compound & space group & case & theory & result \\
\hline
P$_{2}$TaV & #5 & (001)-plane biaxial strain: +0.5% & PET-OMAD-S (machine-learned potential) & energy relative to the unstrained cell 0.962 meV/atom; mean in-plane stress, positive in tension 2.132 GPa \\
CoGe$_{4}$Zr$_{2}$ & #63 & - & PBE & largest spin moment on one atom 0.000 μB \\